- zinc-blende GaAs in #216, boron-for-arsenic substitution, q = -2: r²SCAN (remark: such values missed their lab check; one k-point can split like atoms by about 0.3 eV) initial-state As 3d BE shift vs. the perfect crystal (avg. of 12 atoms, 3.9 Å from defect center) -0.55 eV